DFT results

formula  symmetry  method  result
monoclinic KLuFeS3  Cm  r²SCAN  electron mass (normal to the ab plane) 36 m_e
monoclinic NaSr2LaS4  P2/m  r²SCAN + spin-orbit coupling  valence split off energy 0.080 eV; valence spin splitting 0.00 meV; valence spin splitting coefficient α 0.00 eV Å; conduction spin splitting 0.00 meV; conduction spin splitting coefficient α 0.00 eV Å